First-principles data

Q: What does PET-OMat-S (machine-learned potential) give for the neutral point defect V_Zr (site 1 of 2) in Zr4Co4BiSb3 (#215) (24-atom cell, from the pure elements)?
A: The defect formation energy is 3.77 eV.

Task: estimate the HSE result for a (010) slab of ScAlN2 (#12) (7.6 Å film).
Answer: computed direct band gap 1.923 eV

Task: estimate the DFT-LDA result for the (100) surface of Pd2Ni5 (C2/m) (8.3 Å film).
Answer: total magnetic moment per atom 0.56 Bohr magnetons per atom

Task: estimate the GGA-PBE result for the neutral point defect V_Si (site 1 of 3) in Ti2Si3C5 (#156) (30-atom cell, from the pure elements) (remark: doubtful).
Answer: defect formation energy 6.86 eV

Q: What does HSE06@PBE give for Al2CS (#156)?
A: The computed energy band gap is 2.57 eV.

Q: What does DFT-LDA give for a two-dimensional (2D) nanosheet of AsN (arsenic mononitride) (#36) (1 layer)?
A: The valence band maximum below the vacuum level is 5.22 eV.

Task: estimate the GGA-PBE result for FePtPd (P1).
Answer: computed energy band gap 0.00 eV

Task: estimate the GGA-PBEsol result for Cd2HgF6 (Immm) (remark: doubtful).
Answer: hole eff. mass (directional harmonic avg.) 5.823 m_e

Q: What does DFT-LDA give for the (001) surface of rock-salt ZrN (Fm-3m) (6.9 Å film)?
A: The DOS near EF (about ±0.2 eV) is 0.327 states/eV per atom.

Task: estimate the GGA-PBEsol result for the neutral point defect V_O in CsOs2O6 (#141) (36-atom cell, from the pure elements).
Answer: defect formation energy 3.06 eV

Task: estimate the GGA-PBEsol result for the neutral point defect V_Ge (site 2 of 3) in Ge7Si (#146) (32-atom cell).
Answer: average outward movement of the atoms coordinating the defect site -0.488 Å and greatest distance moved by any host atom 1.181 Å

Q: What does GGA-PBEsol give for Ga6P5As (C2)?
A: The computed direct band gap is 1.314 eV.